Simulation summary

## CdZnSeTe [No. 8], neutral vacant Se site (next to 3 Cd and 1 Zn), 24-atom cell, from the pure elements
r²SCAN results
defect formation energy: 2.93 eV

## tetragonal GeO2, neutral vacant Ge site, 48-atom cell, O-rich
r²SCAN results
defect formation energy: 7.31 eV